crystal; symmetry; theory; reciprocal of the direction-averaged inverse hole effective mass [m0]; G_VRH [GPa]; VRH-averaged elastic modulus E [GPa]; relative energy E_rel (reference: P63/mmc structure) [meV/atom]; ν (Hill average)
Hf2N2Se; Immm, no. 71; optB86b-vdW; 0.371; 62.33; 161.9; 72.63; 0.299